compound; theory; remark; migration barrier of the pair of substitutional Ti and a vacancy on W sites (along [001]) [eV]; migration barrier of the pair of substitutional Ti and a vacancy on W sites (along [1-30]) [eV]; migration barrier of the Ti interstitial or interstitialcy (along [001]) [eV]; migration barrier of the Ti interstitial or interstitialcy (along [1-30]) [eV]
diffusive transport of titanium along the Σ5[001](310) symmetric tilt GB in tungsten (bcc); DFT (r2SCAN); this method missed its lab check; 2.37; 2.49; 0.91; 0.91